First-principles data

compound, space group, case, method, remark, surface energy [J/m^2]
Ta₅Pd(110) slab, "P4/mmm, No. 123", 9.3 Å thick layer, r2SCAN+SOC, doubtful: it includes the strain energy of another functional's geometry, 2.53
Nb₂TiMoC₄(100) slab, "I4̄m2, No. 119", 4.4 Å thick layer, HISS, doubtful: it includes the strain energy of another functional's geometry, 1.67